Calculations on a neutral sulfur-on-titanium antisite (next to 6 S) in Ti2Pt3S5Se5 (space group #156) (45-atom supercell) with r²SCAN+D3(BJ) yield a density of states within about 0.4 eV of the Fermi energy of 0.212 states/eV per atom.
Calculations on a neutral selenium vacancy defect (next to 6 Ca) in Ca4LaSe5 (space group #139) (30-atom supercell) with HSE06 yield a density of states within about 0.4 eV of the Fermi energy of 0.162 states/eV per atom.
With PBEsol+DMFT, we obtain for NaCuMnSe2 (space group #8) a largest local d moment surviving at long times in the paramagnet of 4.747 μB and a max. d-shell μ_inst of 4.774 μB.
Calculations on Cd substituting for Cu in MgCu2SnTe4 (space group P-42m) (25% Cd) with PBEsol yield a density of states within about 0.4 eV of the Fermi energy of 0.200 states/eV per atom.
With HSE06, we obtain for a neutral magnesium-on-indium antisite in Mg3RhPt2In3 (space group #157) (54-atom supercell) a density of states within about 0.4 eV of the Fermi energy of 0.346 states/eV per atom.
Calculations on fluorite-type PtSn2 (space group Fm-3m) with optB88-vdW yield a density of states within about 0.4 eV of the Fermi energy of 0.406 states/eV per atom.
Calculations on Si substituting for Al in Ti6RuAlC4 (space group P-6m2) (1 in 4) with PBEsol yield a density of states within about 0.4 eV of the Fermi energy of 0.378 states/eV per atom.
With r2SCAN, we obtain for the neutral krypton interstitial in PbRu2O6 (space group #162) (27-atom supercell) a largest atomic shift in the host crystal of 1.035 Å.
Calculations on the Ag3Zn3In(0001) surface (space group #176) (4.6 Å thick) with PBEsol yield a WF of 4.39 eV.
Calculations on AlGaPSb (space group #6) with HSE06 yield a calculated band-gap energy of 0.72 eV.
Calculations on Nb2MoWS6Se2 (space group #1) with vdW-DF (remark: doubtful: it includes the strain energy of another functional's geometry) yield an enthalpy of mixing ΔH_mix from the Cm end members NbMoS3Se and NbWS3Se of -0.826 meV per atom.
Calculations on zinc substituting for nickel in Heusler LiNi2Ge (1/16 substitution) with r2SCAN yield an a-axis lattice constant of 5.644 Å, an average of the 8 shortest interatomic distances from the doping site of 2.493 Å and a relative change in volume per atom of 1.483 %.
With r2SCAN, we obtain for Rh4CoNi4 (space group #139) a calculated band-gap energy of 0.00 eV.
With PBEsol, we obtain for the SrCa2Zn3(101) surface (space group #123) (10.5 Å thick) a calculated band-gap energy of 0.00 eV.
Calculations on a neutral aluminum-on-phosphorus antisite (next to 4 Al) in GaAl5N4P2 (space group #156) (36-atom supercell) with HSE06 yield a calculated ε(lowest unoccupied) − ε(highest occupied) of 0.000 eV.
Calculations on the HfPtNiZn(100) surface (space group #119) (4.0 Å thick) with r2SCAN yield a density of states within about 0.2 eV of the Fermi energy of 0.407 states/eV per atom.
With PBEsol, we obtain for the Mn2AuN(11-20) surface (space group #166) (5.7 Å thick) a magnetic moment per atom of 1.29 μB/atom.
Calculations on a neutral H interstitial in TiHf2NbC4 (space group P2/m) (32-atom cell) with TM yield a density of states within about 0.4 eV of the Fermi energy of 0.255 states/eV per atom.
Calculations on the (11-20) surface of MnSb2O6 (space group P-31m) (10.4 Å film) with HSE06 yield a magnetic moment per atom of 0.56 μB/atom.
Calculations on SrZn2F6 (space group #162) with PBEsol yield an isotropic shear modulus μ (Hill approximation) of 25.69 GPa, a Young's modulus E in the Hill approximation of 69.04 GPa, an elastic tensor component C11 of 113.6 GPa, an elastic tensor component C12 of 64.77 GPa, an elastic tensor component C13 of 58.26 GPa and an elastic tensor component C33 of 84.31 GPa.
Calculations on CrRuPt4 (space group #38) with PBEsol yield a density of states within about 0.4 eV of the Fermi energy of 1.206 states/eV per atom, a spin polarization near the Fermi level of 31.21 %, a largest on-site spin moment of 1.702 μB and an enthalpy of mixing ΔH_mix from the P-62m end members CrRu5 and CrPt5 of -3.822 meV per atom.
With optB86b-vdW, we obtain for a neutral lead vacancy defect (next to 5 Se and 1 Te) in Pb5CdSe3Te3 (space group #1) (24-atom host supercell, chemical potentials taken from the elemental phases) (remark: doubtful: it includes the strain energy of another functional's geometry) a formation energy E_f of 2.05 eV.
With r2SCAN, we obtain for Ba2MgS2I2 (space group #139) a V/N of 32.2 A^3/atom.
Calculations on ruthenium substituting for niobium in tetragonal potassium metaniobate (1/8 substitution) with PBEsol (remark: doubtful: differences from other cells or methods may come from unequal k-meshes, smearings or other settings) yield a largest on-site spin moment of 1.409 μB.
Calculations on the (10-11) surface of Mg2Sc2Ag3 (space group R-3m) (8.1 Å film) with HSE12s yield a WF of 3.50 eV.
With vdW-DF2, we obtain for a free-standing 2D crystal of Nb3WSe8 (space group #8) (1-layer slab) (remark: doubtful: it includes the strain energy of another functional's geometry) a formation enthalpy of -0.53 eV atom⁻¹.
Calculations on titanium substituting for silicon in B20 nickel monosilicide (1/16 substitution) with PBEsol yield a ΔE_sub of -0.64 eV.
Calculations on the PdNiAu2Sn6(010) surface (space group #14) (6.4 Å thick) with PBEsol yield a surface energy per unit area of 0.63 J/m².
With r2SCAN, we obtain for Ta2WCu (space group #123) a V/N of 15.9 A^3/atom.
With PBEsol, we obtain for Nb3Cu2 (space group I4/mmm) a density of states within about 0.2 eV of the Fermi energy of 0.628 states/eV per atom, an isotropic shear modulus μ (Hill approximation) of 62.21 GPa, a Young's modulus E in the Hill approximation of 166.9 GPa, an elastic tensor component C11 of 243.2 GPa, an elastic tensor component C12 of 151.8 GPa and an elastic tensor component C13 of 123.6 GPa.
Calculations on the TaVSi(100) surface (space group #129) (8.8 Å thick) with HSE06 (remark: doubtful: it includes the strain energy of another functional's geometry) yield a surface energy per unit area of 3.10 J/m².
With LDA, we obtain for CdSiSbAs (space group #24) (remark: doubtful: it includes the strain energy of another functional's geometry) a formation enthalpy of 0.03 eV atom⁻¹.